First-principles data

At the PBEsol level, NaLiSeO₄ [I-4] shows a min. optical phonon freq. at Γ (imag. as negative) of 116.3 cm^-1, an average high-frequency dielectric constant of 2.367, a n_∞ (orientational average) of 1.538 and a n_e − n_o of 0.011.
At the PET-MAD-S 1.6 (machine-learned potential) level, MgRuAs [P-62m] shows a min. optical phonon freq. at Γ (imag. as negative) of 126.0 cm^-1.
At the PBEsol level, Ru₂AlP [Cmcm] shows a min. optical phonon freq. at Γ (imag. as negative) of 90.21 cm^-1.
At the PET-OMat-S (machine-learned potential) level, Sr₂Cu₂HfSe₅ [C2/m] shows a min. optical phonon freq. at Γ (imag. as negative) of 45.28 cm^-1.
According to LDA, Cd₂HgO₃ [Imm2] has a min. optical phonon freq. at Γ (imag. as negative) of 25.63 cm^-1.
According to PBEsol, Ti₃FeIr₂ [P4/mmm] has a min. optical phonon freq. at Γ (imag. as negative) of 60.39 cm^-1.
According to PBEsol, CaScAu₄ [P4/mmm] has a min. optical phonon freq. at Γ (imag. as negative) of 59.72 cm^-1.
According to PBEsol, Sc₂Cu₂Bi [P4/mbm] has a min. optical phonon freq. at Γ (imag. as negative) of 59.29 cm^-1.
At the PET-OMat-S (machine-learned potential) level, Ti₃MoIr [Cmcm] shows a min. optical phonon freq. at Γ (imag. as negative) of 101.0 cm^-1.
At the PBEsol level, Ba₂Mg₆In [C2/m] shows a min. optical phonon freq. at Γ (imag. as negative) of 54.08 cm^-1.
According to PET-OMat-S (machine-learned potential), Rb₂MgZn₂Se₄ [C2/m] has a min. optical phonon freq. at Γ (imag. as negative) of 18.86 cm^-1.
According to PET-OMat-S (machine-learned potential), Mo₃MnAl₂C₂ [P3m1] has a min. optical phonon freq. at Γ (imag. as negative) of 74.43 cm^-1.